Simulation summary

r2SCAN+rVV10 run on Mg (0001)/KYS2 (10-14) interface, lattice match 3 (remark: this method failed a lab check: work of separation) finished: work of separation = 0.447 J/m^2
r2SCAN+rVV10 run on SrSi6N8 (110)/TiO2 (100) (P42/mnm) interface, lattice match 2 finished: work of separation = 2.74 J/m^2, minimum atom–atom distance between film and substrate = 1.65 Å, interface dipole barrier = 0.216 eV
HISS run on ZnCd2MgTe4 [No. 82] finished: calculated Eg (HISS) = 2.42 eV, calculated excess of the smallest direct bandgap over the fundamental bandgap at the HISS level = 0.00 eV
r²SCAN run on NaOCN [R3m] finished: lattice mismatch strain on GaN(0001) (best symmetry-preserving match) = 2.7 %, area of the smallest interface cell matching the GaN(0001) substrate to within 2% = 79 Å², epitaxial strain on GaN(0001) (best simple symmetry-preserving lattice match) = 11.1 %, lattice mismatch strain with the GaN(0001) substrate at the best simple match = 11.1 %
r2SCAN+rVV10 run on NiSi2 (110)/CdTe (110) interface (remark: this method failed a lab check: work of separation) finished: work of separation = 0.629 J/m^2
r²SCAN run on Ni3MnGe2(10-1) surface [No. 11] finished: surface energy per unit area = 1.4 J/m^2
r2SCAN+rVV10 run on La3TaO7 (110)/NaLuS2 (0001) interface finished: work of separation = 1.99 J/m^2, minimum atom–atom distance between film and substrate = 2.28 Å, interface dipole barrier = 0.880 eV
r2SCAN+rVV10 run on Fm-3m LaBi(100) on P21/c Ag2SiS3(001) finished: minimum atom–atom distance between film and substrate = 2.79 Å, interface dipole barrier = -0.597 eV
r2SCAN+rVV10 with HSE06 band edges run on SrCaGe (100)/ZnWO4 (010) heterostructure finished: band offset VBM(film) − VBM(substrate) = 3.84 eV, band offset CBM(film) − CBM(substrate) = 0.344 eV
r²SCAN run on ZrRhGa [P-62m] finished: net magnetic moment μ = 0.0 μ_B/atom
r2SCAN+rVV10 with HSE06 band edges run on MgRh2O4 (110)/AlSb (110) heterostructure finished: band offset VBM(film) − VBM(substrate) = -1.55 eV, band offset CBM(film) − CBM(substrate) = 0.00881 eV
r2SCAN+rVV10 run on TiAlN2 (110) [rock salt (100)]/InAs (110) interface, lattice match 2 finished: minimum atom–atom distance between film and substrate = 2.47 Å, interface dipole barrier = -2.00 eV